First-principles data

[r²SCAN+rVV10] Cs₂TiSe₃ [Cmcm]: distance to the next valence band = 0.00 eV
[r²SCAN shifted to the HSE06 gap] Hg₃AsS₄Br [P6₃mc]: calculated onset above band gap = 0.25 eV, onset of direct absorption at 10 per μm = 3.00 eV, direct absorption at 589 nm = 0.00 per μm, efficiency of an ideal solar cell 0.5 μm thick by direct absorption = 9.2 %
[r2SCAN] AuGaSi [C2/m]: states at the Fermi level = 0.29 per eV per atom
[r2SCAN] FeNiRh₂ [I-4m2]: electrons per atom (filled shells, Fe 3d) = 6.5, band centre from the Fermi level (filled shells, Fe 3d) = -3.33 eV, electrons per atom (filled shells, Ni 3d) = 8.7, band centre from the Fermi level (filled shells, Ni 3d) = -1.97 eV, electrons per atom (filled shells, Rh 4d) = 8.3, band centre from the Fermi level (filled shells, Rh 4d) = -2.85 eV
[r²SCAN+U] TlCr₂SnO₈ [C2/m]: states at Fermi level with spin-orbit coupling = 0.23 per eV per atom
[HSE06] C4H5N3BrCl [P-1]: calculated least direct gap = 3.38 eV, calculated band gap with spin-orbit coupling = 3.35 eV
[r²SCAN+rVV10] C28H26Cu2N6S4 [P-1]: bulk modulus = 16 GPa
[r2SCAN] Sc3Ir4Si4 [Immm], 193Ir Mössbauer spectrum: isomer shift against Ir metal (Ir) = 0.04 mm/s
[r2SCAN] Au6GaSi [P-1]: volume = 18.3 Å³/atom
[r2SCAN] LaYIn₂ [Pmmm]: plasma frequency = 3.51 eV, rms Fermi velocity = 5.06 ×10⁵ m/s, resistivity times mean free path = 23.5 ×10⁻¹⁶ Ω m², lowest plasma frequency = 2.79 eV, highest plasma frequency = 4.06 eV, resistivity times mean free path along best axis = 18.3 ×10⁻¹⁶ Ω m²
[r2SCAN] Ba₅SnGe₂ [I4/mcm]: colour CIELAB (L*) = 72, colour CIELAB (a*) = -3, colour CIELAB (b*) = 7, colour CIELAB (C*) = 7
[r2SCAN] BaSnSi₂O₆ [Cmcm]: electron density of states mass = 1.4 m_e, effective density of conduction states at 300 K = 4e+19 per cm³, distance to the next conduction band = 0.19 eV, hole mass = 6.2 m_e, hole density of states mass = 9.3 m_e, effective density of valence states at 300 K = 7.1e+20 per cm³